An O atom (bonded to 2 In, 1 Ga and 1 Zn at 1.85 to 2.46 Å) in amorphous InGaZnO4 (cooled at 3 K/ps) (defect-free, quenched sample 8) was studied in LAK on r²SCAN geometries (remark: such values missed their lab check; a learned potential made the glass), where its C_Q(¹⁷O) equals 4.23 MHz.
Within transition-state theory on optB88-vdW//r²SCAN+rVV10, the reaction iPrOH → OiPr* + H* (by O-H scission, opening one of the surface's Si-O bonds; iPrOH = isopropanol) on methyl-functionalized amorphous SiO2 (model of SiOCH) with 2.8 Si-CH3/nm² and 1.4 OH/nm² (1.45 nm² supercell, gas pressure 10 Pa) (remark: r2SCAN+rVV10 missed its lab check on sticking probabilities; one patch of a glass that a learned potential made; the slab may have a lower form; with estimated vibrations) is found to have a log10(k/s⁻¹) from the adsorbed state at 250 °C of -2.0.
An F atom (bonded to Hf, and to Hf of the surface; one of 3 alike) of intact adsorbed HfF4 on amorphous HfO2 with 6.7 OH per nm² (coverage 0.84 per nm²) was studied in r²SCAN on r²SCAN+rVV10 geometries (remark: one small patch, and a learned potential made the glass), where its ground-state Bader charge of F equals -0.76 e, its Bader charge on F in the core-hole state, including the charge of the hole equals -0.01 e, its Bader electrons gained by the adsorbate upon core-hole creation (overestimates the charge transfer) equals 0.24 and its max–min spread in initial-state F 1s chemical shifts among like atoms equals 0.27 eV.
Within r²SCAN+rVV10 on rev-vdW-DF2 geometries, an ordered monolayer of the sulfonic acid C8H18O3S (R-SO3H → RSO3* + ½ H2, R = octyl) on Mo(110) (clean surface) (grafting density 4.09 molecules/nm², 2 per simulation cell) (remark: not checked against measurements) is found to have a reaction energy per molecule relative to the uncoated surface and gas-phase molecules (negative = favorable) of -3.30 eV and a work function Φ of the uncoated substrate of 4.77 eV.